Computed values

When Ba2SSe (space group Pmmn) is calculated with r2SCAN+rVV10, the RMS atomic displacement (S, a axis, 298 K) is 0.103 Å, the rms vibrational amplitude of S in the b direction at 298 K is 0.111 Å and the rms thermal displacement of S atoms parallel to c at 298 K is 0.105 Å.
We ran r2SCAN+U on Ba3FeSbO7 (space group I4mm) and found that its rms thermal displacement of O atoms parallel to c at 298 K is 0.093 Å and its O RMS displacement ⊥ c at 298 K is 0.088 Å.
We ran DFT-r2SCAN on TbAsSe (space group Pnma) and found that its RMS atomic displacement (Tb, a axis, 298 K) is 0.083 Å, its rms vibrational amplitude of Tb in the b direction at 298 K is 0.071 Å, its rms thermal displacement of Tb atoms parallel to c at 298 K is 0.072 Å, its RMS atomic displacement (As, a axis, 298 K) is 0.085 Å, its rms vibrational amplitude of As in the b direction at 298 K is 0.084 Å and its rms thermal displacement of As atoms parallel to c at 298 K is 0.082 Å.
We ran r2SCAN+U on Ba2Mn(OH)6 (space group P21/c) and found that its RMS atomic displacement (Ba, a axis, 298 K) is 0.112 Å, its rms vibrational amplitude of Ba in the b direction at 298 K is 0.109 Å, its rms thermal displacement of Ba atoms parallel to c at 298 K is 0.109 Å, its RMS atomic displacement (Mn, a axis, 298 K) is 0.110 Å, its rms vibrational amplitude of Mn in the b direction at 298 K is 0.109 Å and its rms thermal displacement of Mn atoms parallel to c at 298 K is 0.105 Å.